Calculated properties

With r2SCAN meta-GGA, we obtain for Y4Ag3Ga (R-3m, No. 166) a ⟨ε_2^inter⟩ (800–2500 nm) of 22.

With r2SCAN meta-GGA, we obtain for ordered SrAu2In1.5Ga0.5 (P-4m2, No. 115) an EFG V_zz (Sr) of 1.05 ×10²¹ V/m², a strontium electric field gradient (EFG) asymmetry parameter of 0.12, a magnitude of e²qQ/h at the Sr site of 7.78 MHz, a highest Sr NQR frequency of 1.29 MHz, an EFG V_zz (Ga) of -2.17 ×10²¹ V/m² and a gallium electric field gradient (EFG) asymmetry parameter of 0.00.

Calculations on NaSrAs (Pnma, No. 62) with r2SCAN+rVV10 yield a formation energy from the elements of -1.07 eV per atom.

Calculations on K4Mn3F12 (I41/amd, No. 141) with r2SCAN+U yield a formation energy from the elements of -3.01 eV per atom.

With r2SCAN meta-GGA, we obtain for La2ON (P-3m1, No. 164) a bare conduction-electron plasma energy E_p of 3.35 eV, a minimum unscreened plasma energy over polarizations of 2.74 eV, a lowest plasmon energy of 1.65 eV, an interband threshold energy E_ib of 2.05 eV, a width of the transparent region above the plasmon frequency of 0.40 eV and a solar absorptance α_s (opaque) of 67 %.

Calculations on Cs3CaCd2F9 (P-3m1, No. 164) with r2SCAN shifted to the HSE06 gap yield a direct absorption onset at α = 1 μm⁻¹ of 7.12 eV, a calculated absorption onset energy minus bandgap of 0.55 eV, a direct absorption onset at α = 10 μm⁻¹ of 7.73 eV, an α at 589 nm (direct transitions only) of 0.00 per μm and an ideal solar cell efficiency η (thickness L = 0.5 μm, direct absorption) of 0.0 %.

With r2SCAN meta-GGA, we obtain for Hf3Fe4P4 (Immm, No. 71) an orbital-resolved DOS at E_F for Hf 5d (eV⁻¹ per Hf atom) of 0.47, an orbital-resolved DOS at E_F for Fe 3d (eV⁻¹ per Fe atom) of 1.03 and an orbital-resolved DOS at E_F for P 3p (eV⁻¹ per P atom) of 0.097.

With r2SCAN meta-GGA, we obtain for TaW7 (Im-3m, No. 229) an elastic constant C11 of 528 GPa, an elastic constant C12 of 200 GPa and an elastic constant C44 of 133 GPa.

Calculations on BaSr3Ge2 (Pmc21) with GW (G₀W₀@r2SCAN) yield a calculated energy band gap of 0.64 eV.

Calculations on AlOF (Pmmn) with r2SCAN meta-GGA yield a r²SCAN energy gap without spin-orbit interaction of 6.68 eV.

With r2SCAN+rVV10, we obtain for C11H13N3O3 (P21, No. 4) an effective mass of electrons of 13.00 m₀.

With r2SCAN shifted to the HSE06 gap+SOC, we obtain for Tl5SbSe4 (C2/m, No. 12) a calculated absorption onset energy minus bandgap of 0.10 eV, a direct absorption onset at α = 10 μm⁻¹ of 1.32 eV, an α at 589 nm (direct transitions only) of 44 per μm and an ideal solar cell efficiency η (thickness L = 0.5 μm, direct absorption) of 7.1 %.